DFT results

Mg3MnO4 in #47, -1.6% isotropic strain within the (010) plane by hybrid DFT (HSE06) → calculated E_g 3.88 eV